Calculations on hexagonal GaSi3C3N [No. 186] with r²SCAN yield an E_form of -0.32 eV atom⁻¹. With r²SCAN, we obtain for Zr4Mn3Fe3Ni2 [P-6m2] an E_form of -0.21 eV atom⁻¹. With r²SCAN, we obtain for rhombohedral Ni2PtSe4 [No. 166] an E_form of -0.31 eV atom⁻¹. With PBEsol, we obtain for tetragonal ScHfN2 [No. 123] an E_form of -2.06 eV atom⁻¹. With r²SCAN, we obtain for orthorhombic ScMo2N4 [No. 58] an E_form of -1.02 eV atom⁻¹. Calculations on rhombohedral CaMg3O4 [No. 166] with r²SCAN yield an E_form of -2.96 eV atom⁻¹. Calculations on orthorhombic Li5Ta6Se12 [No. 58] with r²SCAN yield an E_form of -1.14 eV atom⁻¹. With r2SCAN+rVV10, we obtain for triclinic Mg3Zn12AlOF31 [No. 1] an E_form of -2.90 eV atom⁻¹. Calculations on Ta17Se4S3 [Pm] with r²SCAN yield an E_form of -0.44 eV atom⁻¹. Calculations on BGO (Bi4Ge3O12) with r2SCAN+rVV10 yield an E_form of -1.65 eV atom⁻¹. With r2SCAN+rVV10, we obtain for orthorhombic Al3AsTe3 [No. 20] an E_form of -0.53 eV atom⁻¹. Calculations on Ba8Y4Cu12O25 [Cmmm] with r²SCAN yield an E_form of -2.11 eV atom⁻¹.